DFT results

Task: estimate the rSCAN result for YCu4Al2 (space group I4/mmm) (-3.6% (001) biaxial strain).
Answer: mean density of states in a window of roughly ±0.2 eV centred on EF 0.360 states/eV per atom